Calculated properties

crystal & space group & functional & result \\
\hline
RbP$_{4}$N$_{7}$ & Pnma & r2SCAN+rVV10 & formation energy per atom -0.7 eV per atom \\
ZrAg$_{2}$Cs$_{2}$Se$_{4}$ & C222 & HSEsol & cell volume per atom 31 Å^3/atom \\
IrTaSb & F$\bar{4}$3m & PBE & cell volume per atom 20 Å^3/atom \\
BeCuEuSi$_{2}$ & I$\bar{4}$m2 & r2SCAN & net magnetic moment μ 1.4 Bohr magnetons per atom \\